CH<sub>2</sub>NH<sub>2</sub>* → CH<sub>2</sub>NH* + H* on η2-CuAl(001) (Al/Cu-terminated, axis convention b < c < a)
functional: r2SCAN+rVV10//rev-vdW-DF2
remark: the same calculation in rev-vdW-DF2 missed its lab check
energy barrier for the surface reaction from the adsorbed initial state: 1.35 eV

the reaction Zr(CH3)2* → Zr(CH3)* + CH3* on Si-terminated ZrSi2(021) (axes c < a < b)
functional: r2SCAN+rVV10//rev-vdW-DF2
remark: the same calculation in rev-vdW-DF2 missed its lab check; the barrier may be too low, as DFT didn't follow the whole path
energy barrier for the surface reaction from the adsorbed initial state: 0.29 eV

reaction Rh(MeCp)(chd)* → Rh(chd)* + (MeCp)* on Rh(111) precovered with 10.2 H per nm², 1.57 nm² cell, chd: 1,3-cyclohexadiene
functional: rev-vdW-DF2
remark: this method missed its lab check on clean surfaces' barriers; the path may rise further; only an estimate, as no saddle converged
energy barrier for the surface reaction from the adsorbed initial state: 0.53 eV

TaCl* → Ta* + Cl* elementary step on the (110) facet of Al<sub>3</sub>Ta (Al termination, 2.9 I/nm² precoverage), 1.4 nm² cell
functional: rev-vdW-DF2
remark: this method missed its lab check on clean surfaces' barriers; an adsorbed state may be short-lived
energy barrier for the surface reaction from the adsorbed initial state: 0.43 eV
reverse E<sub>a</sub> relative to isolated adsorbed products: 0.29 eV